Task: estimate the r2SCAN result for LaPd6Al12 (space group R-3m).
Answer: average QTAIM charge of La 1.42 e, average QTAIM charge of Pd -2.82 e and average QTAIM charge of Al 1.29 e

Q: What does r2SCAN give for AgGa5S8 (space group P-42m)?
A: The average QTAIM charge of Ag is 0.45 e, the average QTAIM charge of Ga is 1.31 e and the average QTAIM charge of S is -0.88 e.

Q: What does r2SCAN give for V4Cr3Al (space group P4/mmm)?
A: The average QTAIM charge of V is 0.42 e, the average QTAIM charge of Cr is -0.48 e and the average QTAIM charge of Al is -0.21 e.

Task: estimate the r2SCAN result for Heusler NdAg2In.
Answer: average QTAIM charge of Nd 1.47 e, average QTAIM charge of Ag -0.67 e and average QTAIM charge of In -0.13 e

Task: estimate the r2SCAN result for Y2Ni2Ga (space group Cmmm).
Answer: average QTAIM charge of Y 1.58 e, average QTAIM charge of Ni -1.05 e and average QTAIM charge of Ga -1.06 e

Q: What does r2SCAN give for La5Mg8Si8 (space group C2/m)?
A: The average QTAIM charge of La is 1.43 e, the average QTAIM charge of Mg is 1.51 e and the average QTAIM charge of Si is -2.40 e.

Task: estimate the r2SCAN+rVV10 result for C18H12Br2O2 (space group P21).
Answer: average QTAIM charge of C 0.10 e, average QTAIM charge of H 0.05 e, average QTAIM charge of O -1.16 e and average QTAIM charge of Br -0.06 e

Task: estimate the r2SCAN+rVV10 result for C10H8MnO6 (space group C2/c).
Answer: average QTAIM charge of Mn 1.59 e, average QTAIM charge of H 0.07 e, average QTAIM charge of C 0.53 e and average QTAIM charge of O -1.24 e

Q: What does r2SCAN give for LaRu2GeAs (space group I4mm)?
A: The average QTAIM charge of La is 1.58 e, the average QTAIM charge of Ru is -0.47 e, the average QTAIM charge of Ge is -0.14 e and the average QTAIM charge of As is -0.50 e.

Q: What does r2SCAN give for URhGe2 (space group Immm)?
A: The average QTAIM charge of U is 1.56 e, the average QTAIM charge of Rh is -0.95 e and the average QTAIM charge of Ge is -0.30 e.

Q: What does r2SCAN+U give for Bi2AlCrO6 (space group R3)?
A: The average QTAIM charge of Bi is 1.95 e, the average QTAIM charge of Al is 2.59 e, the average QTAIM charge of Cr is 1.88 e and the average QTAIM charge of O is -1.40 e.

Task: estimate the r2SCAN+U result for Rb2CuCoF6 (space group Cmmm).
Answer: average QTAIM charge of Rb 0.90 e, average QTAIM charge of Cu 1.40 e, average QTAIM charge of Co 1.54 e and average QTAIM charge of F -0.79 e